Simulation summary

Q: What does PBEsol give for a (110)-oriented surface of SnSTe (Imma) (11.1 Å slab)?
A: The ionization energy is 5.49 eV.

Task: estimate the HSE12 result for a (100)-oriented surface of SrSbO2Cl (Cmcm) (8.5 Å slab).
Answer: ionization energy 6.69 eV

Q: What does HSE06+D3 give for a 2D form of Sn2PtS6 (R-3) (1-layer slab)?
A: The ionization energy is 7.40 eV.

Task: estimate the HSE06 result for a (100)-oriented surface of Pb3SeTe2 (Pmmn) (4.5 Å slab).
Answer: ionization energy 4.88 eV

Q: What does PBEsol give for a (100)-oriented surface of ordered Sr0.5Ca0.5CrO4 (I-4m2) (3.7 Å slab)?
A: The ionization energy is 7.13 eV.

Q: What does LDA give for a (100)-oriented surface of barite (barium sulphate) (4.4 Å slab)?
A: The ionization energy is 6.89 eV.

Task: estimate the r2SCAN+rVV10 result for a 2D form of tungsten telluride (P-6m2) (thickness of 2 layers).
Answer: ionization energy 4.84 eV

Task: estimate the PBEsol result for a (11-20)-oriented surface of CsHgBiF6 (P312) (9.4 Å slab).
Answer: ionization energy 6.54 eV

Q: What does HSE06 give for a (100)-oriented surface of ordered Cs0.5Rb0.5BrF (I4mm) (4.2 Å slab)?
A: The ionization energy is 5.79 eV.

Task: estimate the HSE06 result for a (11-20)-oriented surface of ordered K0.5Na0.5HgBr3 (R-3) (10.7 Å slab).
Answer: ionization energy 7.54 eV

Task: estimate the HSE06 result for a (100)-oriented surface of SrCuNiF6 (C2) (8.1 Å slab).
Answer: ionization energy 8.39 eV

Task: estimate the LDA result for a 2D form of PtTeSe4 (C2/m) (thickness of 2 layers).
Answer: ionization energy 5.38 eV

Q: What does r²SCAN give for the (110) surface of Ti2RuNiSb2 (I-42d) (8.5 Å film)?
A: The ionization energy is 4.30 eV.

Q: What does HSE06 give for the (001) surface of NaP (P212121) (5.0 Å film)?
A: The ionization energy is 3.03 eV.

Q: What does r²SCAN give for a (010)-oriented surface of ordered ZnS0.25Se0.75 (Cm) (7.9 Å slab)?
A: The ionization energy is 6.06 eV.

Task: estimate the HSE06 result for a (101)-oriented surface of MgTaN2 (I41/amd) (3.8 Å slab).
Answer: ionization energy 3.55 eV

Q: What does mTASK give for a sheet of Cu2CrS4 (P-42m) (2 layers)?
A: The ionization energy is 5.51 eV.

Task: estimate the HSE06 result for a (010)-oriented surface of Ba5Bi2O2 (C2/m) (5.5 Å slab).
Answer: ionization energy 2.06 eV

Q: What does HISS give for a (11-20)-oriented surface of SrRhF6 (R-3m) (10.8 Å slab) (remark: doubtful: this k-mesh is coarse for a metal)?
A: The ionization energy is 10.39 eV.

Task: estimate the HSE03 result for a (001)-oriented surface of HfSn2SiO8 (Immm) (10.0 Å slab).
Answer: ionization energy 7.75 eV

Q: What does rVV10 give for a 2D form of Hf2ZrS4Se2 (Cm) (thickness of 2 layers)?
A: The ionization energy is 6.06 eV.

Task: estimate the EV93 result for a 2D form of ordered Sn0.5Ge0.5SSe (P21/m) (1-layer slab) (remark: doubtful).
Answer: ionization energy 5.91 eV

Q: What does PBEsol give for a (100)-oriented surface of ordered Mg0.4Cd0.6Se0.4Te0.6 (Imm2) (8.9 Å slab) (remark: doubtful: the cells may differ in a second way, such as a distortion that only some of them made, so their differences needn't come from the stated change)?
A: The ionization energy is 5.54 eV.

Task: estimate the HSE06 result for the (11-20) surface of NaCuBrI (P3m1) (4.3 Å film).
Answer: ionization energy 5.94 eV

Task: estimate the r²SCAN result for a (110)-oriented surface of BaTiV2O8 (C2/m) (4.7 Å slab).
Answer: ionization energy 7.89 eV

Task: estimate the PBEsol result for a slab cut parallel to the (100) plane of CuGa2AsTe2 (approximately 10 Å thick, indexed in the unit cell of the ordered structure).
Answer: ionization energy 4.14 eV

Task: estimate the MS1 result for the (001) surface of Mg2GeSi2O8 (C2/m) (15.2 Å film).
Answer: ionization energy 6.74 eV

Q: What does HSE12s give for a slab cut parallel to the (11-20) plane of RbNaTlBi (approximately 11 Å thick, indexed in the unit cell of the ordered structure)?
A: The ionization energy is 3.10 eV.

Task: estimate the LDA result for a sheet of ScSbSe2Te (remark: doubtful).
Answer: ionization energy 5.09 eV

Q: What does GAM give for the (010) surface of SnGe4Si (Cm) (8.2 Å film, hydrogen-capped)?
A: The ionization energy is 4.43 eV.

Q: What does TASK give for a slab cut parallel to the (111) plane of Cs2ThI6 (slab thickness of about 14 Å, indexed in the ordered cell, I atoms nearest the surface replaced with Cl)?
A: The ionization energy is 5.92 eV.

Task: estimate the HISS result for a (010)-oriented surface of ordered Rb0.2K0.8F (C2/m) (7.6 Å slab).
Answer: ionization energy 7.78 eV